With r²SCAN+rVV10, we obtain for a bilayer of MoSiGeN4 (N-Ge-N-Mo-N-Si-N from the bottom) on WSi2N4 midway between AbBcBbA BaAcAaB and AbBcBbA CbBaBbC stacking (sites labeled bottom to top, uppercase for anions and lowercase for cations, strained to the same lattice parameter) (remark: not checked against measurements) an energy relative to the AbBcBbA BaAcAaB stacking of 33.90 meV per unit cell, a vertical separation between the closest atomic planes of neighboring layers of 3.020 angstrom and an electrostatic potential of the top vacuum region relative to the bottom one of 579.6 mV. Calculations on a bilayer of MoSiGeN4 (N-Si-N-Mo-N-Ge-N from the bottom) on MoSiGeN4 (N-Ge-N-Mo-N-Si-N from the bottom) with its upper layer shifted 5/12 of the cell's long diagonal from AbBcBbA AcCbCcA stacking (sites lettered from the bottom, anions in capitals, AbBcBbA BaAcAaB is at 1/3) with r²SCAN+rVV10 (remark: not checked against measurements) yield an energy relative to the AbBcBbA BaAcAaB stacking of 17.20 meV per unit cell and a vertical separation between the closest atomic planes of neighboring layers of 2.951 angstrom.